Calculated properties

Task: estimate the r2SCAN+rVV10 result for ordered Ba0.8Ca0.2Se (R-3m).
Answer: nearest-neighbour Ca–Se distance 3.07 Å and nearest-neighbour Ba–Se distance 3.28 Å

Task: estimate the r2SCAN+rVV10 result for Cs2Cu2TiS4 (P42/mcm).
Answer: nearest-neighbour Ti–S distance 2.27 Å, nearest-neighbour Cu–S distance 2.35 Å and nearest-neighbour Cs–S distance 3.56 Å

Q: What does r2SCAN+rVV10 give for HgAs (R-3m)?
A: The closest As–As contact distance is 2.46 Å and the closest Hg–Hg contact distance is 3.38 Å.

Task: estimate the r2SCAN meta-GGA result for Bi7Ti4TaO21 (C2).
Answer: nearest-neighbour Ti–O distance 1.76 Å, nearest-neighbour Ta–O distance 1.86 Å and nearest-neighbour Bi–O distance 2.18 Å

Task: estimate the r2SCAN+U+rVV10 result for Ca3NiCl8 (R-3m).
Answer: nearest-neighbour Ni–Cl distance 2.47 Å and nearest-neighbour Ca–Cl distance 2.68 Å

Q: What does r2SCAN+U give for Zn3Co3(AsO4)4 (P21/c)?
A: The nearest-neighbour As–O distance is 1.65 Å, the nearest-neighbour Zn–O distance is 1.88 Å and the nearest-neighbour Co–O distance is 1.99 Å.

Q: What does r2SCAN meta-GGA give for TaW4 (I4/m)?
A: The closest W–W contact distance is 2.75 Å and the nearest-neighbour Ta–W distance is 2.78 Å.

Task: estimate the r2SCAN meta-GGA result for Cs3Pr(PO4)2 (P-3m1).
Answer: nearest-neighbour P–O distance 1.52 Å, nearest-neighbour Pr–O distance 2.38 Å and nearest-neighbour Cs–O distance 2.91 Å

Task: estimate the r2SCAN meta-GGA result for MnPd3Cu4 (Immm).
Answer: closest Cu–Cu contact distance 2.53 Å, nearest-neighbour Pd–Cu distance 2.56 Å and nearest-neighbour Mn–Pd distance 2.66 Å

Q: What does r2SCAN meta-GGA give for BaPt2InSn (P4/nmm)?
A: The nearest-neighbour Pt–In distance is 2.72 Å, the nearest-neighbour Pt–Sn distance is 2.72 Å and the nearest-neighbour Ba–Pt distance is 3.48 Å.

Q: What does r2SCAN+rVV10 give for HSeF (P1)?
A: The nearest-neighbour H–F distance is 0.99 Å and the closest Se–Se contact distance is 2.36 Å.

Task: estimate the r2SCAN meta-GGA result for NaIr4S8 (Cm).
Answer: nearest-neighbour Ir–S distance 2.27 Å and nearest-neighbour Na–S distance 2.80 Å